{"formula": "CsLa3SnTe3", "sg": "P2/m", "case": "(11-3) face", "xc": "r2SCAN+rVV10", "E_surf [J m-2]": 0.49}
{"formula": "LiLu2CuSe4", "sg": "R3m", "xc": "r2SCAN+rVV10", "density [g/cm³]": 6.95, "formation energy ΔEcp relative to the most competing phases [meV atom⁻¹]": 15, "cohesion energy [eV per atom]": 4.83}